First-principles data

* TaVGe (100) (P4/nmm), 5.4 Å film: GGA-PBEsol calculated energy band gap 0.00 eV
* Ge2SnF8 (C2/m), nanosheet, 2 layers: r²SCAN+rVV10+SOC E_vac − E_CBM 3.38 eV